First-principles data

HSE06 gives Mn3In2O8 [P-1] a calculated direct band gap of 0.26 eV.
r2SCAN + SOC gives TiFeCo2Ir2Al2 [P-4m2] an orbital magnetic moment of cobalt with spins along the a axis of 0.021 μB and an orbital magnetic moment of iridium with spins along the a axis of 0.018 μB.
r2SCAN predicts that Ca4Ir6O19 [I23] has an Ir-site V_zz of -12.1 ×10²¹ V/m² and an iridium electric field gradient (EFG) asymmetry parameter of 0.08.
r2SCAN + SOC gives hole-type charge carriers in Ba3Al4O9 [P-1] (remark: The holes are so heavy that they may hop rather than move in bands, which the calculation assumes) a maximum S²σ/τ at 600 K of 4.8 ×10¹⁰ W/(m K² s) and a maximum S²σ/τ at 900 K of 5.6 ×10¹⁰ W/(m K² s).